First-principles data

The reaction Si-O + H2O → Si-OH + H-O of one molecule with one Si-O bond in a-SiO2 after densification (one representative site, d(Si–O) = 1.61 Å, ∠Si–O–Si = 143°, attacked Si bound to 4 O, leaving O to 2 Si) was studied in PBE0-D3(BJ) on r2SCAN+rVV10 geometries (remark: barely checked against measurements; the glass is a bond-switching model; other bonds change too; probably about 0.2 eV too low, to judge by coupled cluster on molecules; includes the molecule's move from another atom, where it may react more easily), where its activation barrier (from the molecule's lowest state beside the bond) equals 1.26 eV.